DFT (r2SCAN) predicts that LiInS2 (lithium indium sulfide) [P-4m2, tetragonal] has a clamped-ion permittivity ε_∞ computed with the r2SCAN functional of 4.72. r2SCAN+rVV10, an upper bound gives tetragonal barium tin tetrafluoride a potential well depth ΔE of the polar state of 0.0 meV per atom and a ferroelectric switching barrier of 0.0 meV per atom. DFT (r2SCAN) predicts that intermetallic Ba2Sn [Pnma, orthorhombic] has a formation enthalpy of -0.77 eV/atom. r2SCAN+rVV10 predicts that InSiHS [P-3m1] has a conduction-band density of states effective mass of 0.37 mₑ, a m*_e along the lightest axis of 0.26 mₑ, an effective electron mass m_n* in the direction of largest mass of 0.93 mₑ, a splitting between the lowest and next conduction bands at the conduction band minimum of 1.52 eV, a hole DOS mass of 1.66 mₑ and a minimum eigenvalue of the hole effective-mass tensor of 0.34 mₑ. DFT (PBEsol) predicts that intermetallic Tm4RhHg3 [P4/mmm, tetragonal] has a formation enthalpy of -0.65 eV/atom. hybrid DFT (HSE06) gives ordered Cs0.5Rb0.5N3 [P4/mbm, tetragonal] a computed smallest direct gap of 5.26 eV and a computed electronic band gap E_g with SOC included of 5.26 eV. DFT (r2SCAN) predicts that sodium scandium bromide (Na3ScBr6) [P-31c, trigonal] has a low-frequency dielectric constant of 6.4. DFT (r2SCAN) predicts that AsPSe3 [P3, trigonal] has a net magnetic moment μ of 0.00 Bohr magnetons per atom. r2SCAN+rVV10 gives MgCdSi2As4 [Pc] (remark: without LO-TO splitting) a highest Γ-point phonon frequency of 407 cm^-1. PBEsol, harmonic gives yttrium indium bromide (Y3InBr3) [Pm-3m, cubic] (element: Y) a PBEsol rms displacement of Y along one axis at 298 K of 0.101 angstrom. r2SCAN with independent particles and HSE06's gap, at 589 nm gives NaGe2N3 [Imm2, orthorhombic] (gap: HSE06, wavelength: 589, thickness: 500) a refractive index at 589 nm (for photon energies below the direct gap) of 2.19 and a refractive-index anisotropy Δn at 589 nm (when below the direct energy gap) of 0.053. DFT (r2SCAN) predicts that CaGa2Ge2O8 [P21/c, monoclinic] has a computed smallest direct gap of 3.83 eV.